Computed values

Na₄BaS₂Cl₂ [P4/mmm, tetragonal] | PBEsol | bulk modulus 23 GPa